{"compound": "CoSi₂", "space_group": "Fm-3m, cubic", "system": "random substitution of cobalt by zinc, 2.9 per 100 lattice sites, or 9% of the Co sites", "method": "PBEsol", "root-mean-square displacement of the atoms from their lattice sites [Å]": 0.07, "largest principal strain against the perfect crystal at equal volume (in any cell, uncertain by up to 2 points) [%]": 0.2}
{"compound": "NiSi₂", "space_group": "Fm-3m, cubic", "system": "random substitution of silicon by fluorine, 5.8 per 100 lattice sites, or 9% of the Si sites", "method": "PBEsol", "remark": "many defects may have changed form on relaxing; not fully relaxed", "root-mean-square displacement of the atoms from their lattice sites [Å]": 0.32, "largest principal strain against the perfect crystal at equal volume (in any cell, uncertain by up to 2 points) [%]": 0.7}